DFT results

PBEsol ΔSCF on r2SCAN+rVV10 geometries predicts that a surface Hf atom (bonded to 5 O and N, and to As of the adsorbate; 1.3 Å below the adsorbate-free surface's top heavy atom) beside intact adsorbed AsH3 on amino-functionalized (001) facet of monoclinic-phase HfO2, carrying 3.8 NH2 bridges and 3.8 OH bridges per nm² (surface coverage 0.95 nm⁻²) (remark: its lab check passed, but had no case like this; the surface is metastable, as it has a lower form; its calibration, in a metal, may not carry over; less sure for a transition metal in a compound) has a core-level Hf 4f7/2 binding energy (from the vacuum level of the adsorbate-free surface, calibrated to one measured line) of 20.21 eV.